Simulation summary

LAK on r²SCAN geometries gives CdTe (F-43m) with Na on 3.12% of the Cd sites (4.5×10²⁰ cm⁻³) (periodic array of neutral dopants, at the undoped r2SCAN+rVV10 lattice, no spin-orbit coupling) (remark: the same calculation in HSE06 missed its lab check) a blue shift of the absorption edge of 0.287 eV, an optical effective mass of the valence-band holes of 0.654 m0 and a plasma energy E_p without background dielectric screening of 0.976 eV.